ωB97X-D3(BJ) predicts that gaseous Zn(dmae) (name: (2-dimethylaminoethoxo)zinc) has a zero-point energy correction of 3.953 eV.
r2SCAN+rVV10//rev-vdW-DF2 gives SiBrN(CH3)2 adsorbed on Si-terminated ZrSi2(021) (axes c < a < b) (remark: the same calculation in rev-vdW-DF2 missed its lab check) a formation energy, gas references CH₄, NH₃, SiH₄, HBr and H₂ of -0.41 eV.